DFT results

r2SCAN meta-GGA predicts that BaMgIn2 (space group R-3m) has a formation enthalpy of -0.4 eV atom⁻¹. r2SCAN meta-GGA predicts that CaCu2AlSi (space group Imm2) has an absolute value of the nuclear quadrupole coupling constant of aluminum of 2.75 MHz, a frequency of the uppermost Al NQR line of 0.797 MHz, an electric field gradient (EFG) Vzz at silicon nuclei of 0.82 ×10²¹ V/m² and a η of the EFG at Si of 0.52. r²SCAN+SOC gives Ga5P3Se2S (space group Pmm2) a r2SCAN-calculated gap including spin-orbit effects of 1.75 eV. r2SCAN meta-GGA predicts that ordered ScTa0.5Nb0.5Ge (space group P-4m2) has an electric field gradient (EFG) Vzz at scandium nuclei of -2.68 ×10²¹ V/m², a η of the EFG at Sc of 0.03, an absolute value of the nuclear quadrupole coupling constant of scandium of 14.3 MHz, a frequency of the uppermost Sc NQR line of 3.06 MHz, an electric field gradient (EFG) Vzz at tantalum nuclei of 5.77 ×10²¹ V/m² and a η of the EFG at Ta of 0.00.